Compound	Case	Theory	Remark	Result
heavily doped SiGe (F-43m) with 3.12% substitution of Si by Tl ([Tl] = 7.3×10²⁰ cm⁻³)	ordered alloy, neutral dopants in a periodic supercell, undoped r2SCAN lattice parameters, without SOC	LAK on r2SCAN geometries	not checked against measurements	L-valley energy relative to the conduction band minimum in the undoped host 0.451 eV; change in L-valley energy upon doping, measured from the conduction band edge 0.008 eV
bulk SiGe (F-43m) in which In substitutes for 6.25% of the Ge (N_In = 1.5×10²¹ cm⁻³)	ordered alloy, neutral dopants in a periodic supercell, undoped r2SCAN lattice parameters, without SOC	r2SCAN meta-GGA	not checked against measurements	L-valley energy relative to the conduction band minimum in the undoped host 0.421 eV
GaAs (F-43m) with O on 1.56% of the As sites (3.4×10²⁰ cm⁻³)	periodic array of neutral dopants, at the undoped r2SCAN lattice, no spin-orbit coupling	TASK on r2SCAN geometries	not checked against measurements	L-valley energy relative to the conduction band minimum in the undoped host 0.338 eV
heavily doped GaAs (F-43m) with 1.56% substitution of As by Se ([Se] = 3.4×10²⁰ cm⁻³)	regularly spaced neutral dopants, constrained to the pristine r2SCAN cell, no SO coupling	LAK on r2SCAN geometries	not checked against measurements	L-valley energy relative to the conduction band minimum in the undoped host 0.271 eV; change in L-valley energy upon doping, measured from the conduction band edge 0.039 eV
heavily doped SiGe (F-43m) with 0.926% substitution of Si by N ([N] = 2.2×10²⁰ cm⁻³)	ordered alloy, neutral dopants in a periodic supercell, undoped r2SCAN lattice parameters, without SOC	r2SCAN meta-GGA	not checked against measurements	L-valley energy relative to the conduction band minimum in the undoped host 0.421 eV; change in L-valley energy upon doping, measured from the conduction band edge -0.020 eV
heavily doped SiGe (F-43m) with 3.12% substitution of Ge by In ([In] = 7.3×10²⁰ cm⁻³)	ordered alloy, neutral dopants in a periodic supercell, undoped r2SCAN lattice parameters, without SOC	TASK on r2SCAN geometries	not checked against measurements	L-valley energy relative to the conduction band minimum in the undoped host 0.541 eV; change in L-valley energy upon doping, measured from the conduction band edge 0.018 eV
heavily doped SiGe (F-43m) with 1.56% substitution of Ge by Ga ([Ga] = 3.7×10²⁰ cm⁻³)	ordered alloy, neutral dopants in a periodic supercell, undoped r2SCAN lattice parameters, without SOC	r2SCAN meta-GGA	not checked against measurements	L-valley energy relative to the conduction band minimum in the undoped host 0.421 eV; change in L-valley energy upon doping, measured from the conduction band edge -0.001 eV
SiGe (F-43m) with Al on 1.56% of the Si sites (3.7×10²⁰ cm⁻³)	ordered alloy, periodic array of neutral dopants, at the undoped r2SCAN lattice, no spin-orbit coupling	TASK on r2SCAN geometries	not checked against measurements	L-valley energy relative to the conduction band minimum in the undoped host 0.541 eV; change in L-valley energy upon doping, measured from the conduction band edge -0.001 eV
heavily doped SiGe (F-43m) with 1.56% substitution of Si by B ([B] = 3.7×10²⁰ cm⁻³)	ordered alloy, neutral dopants in a periodic supercell, undoped r2SCAN lattice parameters, without SOC	LAK on r2SCAN geometries	not checked against measurements	L-valley energy relative to the conduction band minimum in the undoped host 0.451 eV; change in L-valley energy upon doping, measured from the conduction band edge -0.016 eV
heavily doped SiGe (F-43m) with 0.926% substitution of Si by C ([C] = 2.2×10²⁰ cm⁻³)	ordered alloy, neutral dopants in a periodic supercell, undoped r2SCAN lattice parameters, without SOC	r2SCAN meta-GGA	not checked against measurements	L-valley energy relative to the conduction band minimum in the undoped host 0.421 eV; change in L-valley energy upon doping, measured from the conduction band edge -0.052 eV
heavily doped SiGe (F-43m) with 3.7% substitution of Ge by Sb ([Sb] = 8.7×10²⁰ cm⁻³)	ordered alloy, neutral dopants in a periodic supercell, undoped r2SCAN lattice parameters, without SOC	HSE06 on r2SCAN geometries	not checked against measurements	L-valley energy relative to the conduction band minimum in the undoped host 0.430 eV; change in L-valley energy upon doping, measured from the conduction band edge 0.032 eV
heavily doped SiGe (F-43m) with 0.926% substitution of Ge by Ga ([Ga] = 2.2×10²⁰ cm⁻³)	ordered alloy, neutral dopants in a periodic supercell, undoped r2SCAN lattice parameters, without SOC	TASK on r2SCAN geometries	not checked against measurements	L-valley energy relative to the conduction band minimum in the undoped host 0.541 eV; change in L-valley energy upon doping, measured from the conduction band edge 0.002 eV
SiGe (F-43m) with B on 3.12% of the Si sites (7.3×10²⁰ cm⁻³)	ordered alloy, periodic array of neutral dopants, at the undoped r2SCAN lattice, no spin-orbit coupling	HSE06 on r2SCAN geometries	not checked against measurements	L-valley energy relative to the conduction band minimum in the undoped host 0.427 eV; change in L-valley energy upon doping, measured from the conduction band edge -0.026 eV
SiGe (F-43m) with Pb on 6.25% of the Ge sites (1.5×10²¹ cm⁻³)	ordered alloy, periodic array of neutral dopants, at the undoped r2SCAN lattice, no spin-orbit coupling	LAK on r2SCAN geometries	not checked against measurements	L-valley energy relative to the conduction band minimum in the undoped host 0.450 eV; change in L-valley energy upon doping, measured from the conduction band edge 0.021 eV
heavily doped GaAs (F-43m) with 1.56% substitution of As by Si ([Si] = 3.4×10²⁰ cm⁻³)	regularly spaced neutral dopants, constrained to the pristine r2SCAN cell, no SO coupling	TASK on r2SCAN geometries	not checked against measurements	L-valley energy relative to the conduction band minimum in the undoped host 0.338 eV; change in L-valley energy upon doping, measured from the conduction band edge -0.017 eV
heavily doped GaAs (F-43m) with 3.7% substitution of Ga by Sn ([Sn] = 8.1×10²⁰ cm⁻³)	regularly spaced neutral dopants, constrained to the pristine r2SCAN cell, no SO coupling	r2SCAN meta-GGA	not checked against measurements	L-valley energy relative to the conduction band minimum in the undoped host 0.410 eV; change in L-valley energy upon doping, measured from the conduction band edge -0.009 eV